Computed values

PBEsol run on GdLa3O (space group Cmmm), Lu substituting for Gd, 1 in 6 finished: density of states within about 0.4 eV of the Fermi level = 1.176 states/eV per atom, spin polarisation near the Fermi level = -3.61 %, net spin moment of the cell = 7.302 μB, largest spin moment on one atom = 7.402 μB
rev-vdW-DF2 run on Mo2Ir3Co3 (space group P-6m2), Rh substituting for Co, 1 in 9 finished: density of states within about 0.4 eV of the Fermi level = 0.840 states/eV per atom, spin polarisation near the Fermi level = 2.34 %, net spin moment of the cell = 4.943 μB, largest spin moment on one atom = 0.730 μB